formula	space group	case	functional	result	lab value
Be3ZnSe4	P-43m	at 5 GPa	HSE06	lowest optical phonon at the zone centre (negative if imaginary) 103.9 cm⁻¹	-
K2Tl3InI6	C2	-	HSE06	lowest optical phonon at the zone centre (negative if imaginary) 25.25 cm⁻¹	-
C6N4	P21/c	at 0.5 GPa	r²SCAN+D3(BJ)	lowest optical phonon at the zone centre (negative if imaginary) 45.99 cm⁻¹	-
Cs5CuO2Te	P4/mmm	at 1.5 GPa	r²SCAN+D3(BJ)-ATM	lowest optical phonon at the zone centre (negative if imaginary) 33.28 cm⁻¹	-
ordered Ba0.8Sr0.2Te	R-3m	-	r2SCAN	lowest optical phonon at the zone centre (negative if imaginary) 35.43 cm⁻¹; mean lattice thermal conductivity at 300 K 5.301 W/(m K); lattice thermal conductivity across the c axis at 300 K 5.366 W/(m K); lattice thermal conductivity along the c axis at 300 K 5.171 W/(m K); mean lattice thermal conductivity at 300 K with a single isotope of each element 5.441 W/(m K)	-
ordered CdSnAs0.5P1.5	C2	-	PET-MAD-S 1.6 (machine-learned potential)	lowest optical phonon at the zone centre (negative if imaginary) 56.40 cm⁻¹	-
In3AlAs4	R3m	+2.4% uniaxial strain along [11-20]	PET-OMat-S+D3(BJ) (machine-learned potential)	lowest optical phonon at the zone centre (negative if imaginary) 33.93 cm⁻¹	-
SiO2	I4/m	-	r2SCAN	lowest optical phonon at the zone centre (negative if imaginary) 241.8 cm⁻¹; mean lattice thermal conductivity at 300 K 53.39 W/(m K); lattice thermal conductivity across the c axis at 300 K 37.22 W/(m K); lattice thermal conductivity along the c axis at 300 K 85.72 W/(m K); mean lattice thermal conductivity at 300 K with a single isotope of each element 53.92 W/(m K)	SiO2 (amorphous, fused quartz): thermal conductivity 1.34 W/(m K); SiO2 (phase not stated): thermal conductivity 10.4 W/(m K) (single crystal, along c, 300 K); SiO2 (α-quartz, P3121): thermal conductivity 6.8 W/(m K) (single crystal, in the basal plane, 273 K)
In2Al3N5	R-3m	at 5 GPa	r2SCAN	lowest optical phonon at the zone centre (negative if imaginary) 95.08 cm⁻¹; mean lattice thermal conductivity at 300 K 14.84 W/(m K); lattice thermal conductivity across the c axis at 300 K 16.48 W/(m K); lattice thermal conductivity along the c axis at 300 K 11.54 W/(m K); mean lattice thermal conductivity at 300 K with a single isotope of each element 14.86 W/(m K)	-
GaAl2N3	P4/nmm	-2.4% biaxial strain in the (110) plane	r2SCAN	lowest optical phonon at the zone centre (negative if imaginary) 153.0 cm⁻¹; mean lattice thermal conductivity at 300 K 26.47 W/(m K); lattice thermal conductivity across the c axis at 300 K 29.74 W/(m K); lattice thermal conductivity along the c axis at 300 K 19.93 W/(m K); mean lattice thermal conductivity at 300 K with a single isotope of each element 26.64 W/(m K)	-
Co4FeRu3	Im-3m	-	SevenNet-l3i5 (machine-learned potential)	lowest optical phonon at the zone centre (negative if imaginary) -96.73 cm⁻¹	-
HfTiZnIn	P4mm	-	PBEsol	lowest optical phonon at the zone centre (negative if imaginary) 91.76 cm⁻¹; resistivity from phonons at 300 K (in the basal plane) 25.19 μΩ cm; resistivity from phonons at 300 K (along c) 91.45 μΩ cm; electron-phonon coupling constant λ 0.362; electrons' mean free path at 300 K 4.417 nm	-
TaInF6	Fm-3m	-	PBEsol	lowest optical phonon at the zone centre (negative if imaginary) -29.67 cm⁻¹; mean electronic relative permittivity 2.128; long-wavelength refractive index (mean over directions) 1.459; birefringence (extraordinary less ordinary index) 0.000	-
SrN3Cl	P21/m	-	PBEsol	lowest optical phonon at the zone centre (negative if imaginary) 79.71 cm⁻¹; mean electronic relative permittivity 3.330; long-wavelength refractive index (mean over directions) 1.825	-
Zr2SSeTe2	P3m1	-3% biaxial strain in the (0001) plane	LDA	lowest optical phonon at the zone centre (negative if imaginary) 25.80 cm⁻¹	-
BaSrAuAs	F-43m	-	r2SCAN	lowest optical phonon at the zone centre (negative if imaginary) 60.22 cm⁻¹; mean lattice thermal conductivity at 300 K 0.931 W/(m K); mean lattice thermal conductivity at 300 K with a single isotope of each element 0.931 W/(m K)	-
Ga4Se3S5	P1	-	r2SCAN	lowest optical phonon at the zone centre (negative if imaginary) 52.94 cm⁻¹; mean electronic relative permittivity 6.257; long-wavelength refractive index (mean over directions) 2.502	-
Cu4SnSiS6	Cm	-2.4% biaxial strain in the (001) plane	PBEsol	lowest optical phonon at the zone centre (negative if imaginary) 62.32 cm⁻¹	-
Ca4Zr3PbO12	Im-3m	-	MACE-MPA-0 (machine-learned potential)	lowest optical phonon at the zone centre (negative if imaginary) -228.4 cm⁻¹	-
ordered Zr0.5Ti0.5Te2	C2/m	+2.4% uniaxial strain along [100], other dimensions held	rVV10	lowest optical phonon at the zone centre (negative if imaginary) 38.38 cm⁻¹	-
spinel Ni2GeO4	-	at 16 GPa	r2SCAN	lowest optical phonon at the zone centre (negative if imaginary) 176.0 cm⁻¹	-
HfMo2Si2C5	P3m1	-	PBEsol	lowest optical phonon at the zone centre (negative if imaginary) 23.30 cm⁻¹	-
VNbC2	I41/amd	-	PET-OMat-S (machine-learned potential)	lowest optical phonon at the zone centre (negative if imaginary) 155.6 cm⁻¹	-
ordered MoGe0.25Sn0.75	P-6m2	-	PBEsol	lowest optical phonon at the zone centre (negative if imaginary) 72.92 cm⁻¹	-
BaCdS2O8	R-3	on the lattice of BaMgS2O8	r2SCAN	lowest optical phonon at the zone centre (negative if imaginary) 97.76 cm⁻¹; mean electronic relative permittivity 2.884; long-wavelength refractive index (mean over directions) 1.698; birefringence (extraordinary less ordinary index) -0.019	-
ZrRu4Al3	P4/mmm	-	HSE06	lowest optical phonon at the zone centre (negative if imaginary) 145.0 cm⁻¹	-
211 MAX phase V2AlC	-	-	HSE06	lowest optical phonon at the zone centre (negative if imaginary) 115.1 cm⁻¹	-
Li5AgCu4	Cmmm	-0.75% uniaxial strain along [100]	r2SCAN	lowest optical phonon at the zone centre (negative if imaginary) 56.00 cm⁻¹	-
NaLi2Sb	Fm-3m	-	SevenNet-l3i5 (machine-learned potential)	lowest optical phonon at the zone centre (negative if imaginary) 102.5 cm⁻¹	-
V5Ir	Cmmm	-	r2SCAN	lowest optical phonon at the zone centre (negative if imaginary) 175.8 cm⁻¹	-
CoPbF6	R-3	-	PBEsol	lowest optical phonon at the zone centre (negative if imaginary) 92.18 cm⁻¹	-
HfTi2Ag3	P4/mmm	-	PBEsol	lowest optical phonon at the zone centre (negative if imaginary) 65.25 cm⁻¹	-